Calculated properties

| Formula | Case | Method | Remark | Result |
|---|---|---|---|---|
| substrate-free ZrO2 film with a thickness of 8 cation layers, cut parallel to the (101) plane of the polar Pca21 crystal | polar axis c, with 3 H2O taken up on each face per 37 Å² cell | one-shot HSE06 on r2SCAN+rVV10 orbitals and geometries | the same calculation in r2SCAN+rVV10 missed its lab check; includes the effect of the field from its faces' net charge; it may have no barrier to the lower form; only metastable | ΔE per adsorbed H2O with respect to the clean film (negative when adsorption is favored) -1.274 eV |
| a free-standing (001) film of 6 cation layers cut from polar orthorhombic (Pca21) HfO2 | polar axis c, in-plane lattice relaxed, with areas as cut, with 1 × (OH⁻ added on the positive face and H⁺ added on the negative face) per 26 Å² cell | HSE06 on r2SCAN+rVV10 geometries | not checked against measurements; rough, as the bare film leaves this phase | reaction energy relative to the bare film per pair of charges added to the surfaces, with uptake of H2O (negative if favorable) 0.307 eV |